DFT results

* α-cristobalite SiO₂ (101) with silanol number αOH = 4.9 nm⁻² (single silanols), C atom (in C12H29HfO4; bonded to H, O and 2 C; C-O 1.43 Å, C-C 1.52 Å; one of 3 alike) of reacted Hf(OiPr)4 (turned into C12H29HfO4 (with H from the slab, on O)), adsorption density 0.61 nm⁻²: r²SCAN+rVV10 (remark: other products may be lower) C–H bond length 1.10 Å, height relative to the topmost heavy atom of the surface before adsorption 1.9 Å